Simulation summary

formula  symmetry  functional  modulus of rigidity [GPa]  Young's modulus (Y) [GPa]
InAg2BS4  I-4, No. 82  r²SCAN+rVV10  12  35
GaNbSi  Fdd2, No. 43  r2SCAN  108  264
lanthanum niobate (LaNbO4)  P21/c, No. 14  r2SCAN  46  119
FeBaF4  Cmc21, No. 36  r2SCAN  23  62
KSbS2  C2/c, No. 15  r2SCAN  9  24
CeLiRbO3  Cmcm, No. 63  r2SCAN  33  83
La2Sr2O5  Cmce, No. 64  r²SCAN+rVV10  49  129
TmMg7  Cmcm  r2SCAN  19  49
Zn4Ni3Li2  P-3m1, No. 164  r2SCAN  42  113
TiCuNaS3  Pnma, No. 62  r2SCAN  23  60
AlCe3N  Pm-3m, No. 221  PBEsol  50  124
Bi3Pt2Ba3  Cmcm, No. 63  r²SCAN+rVV10  22  58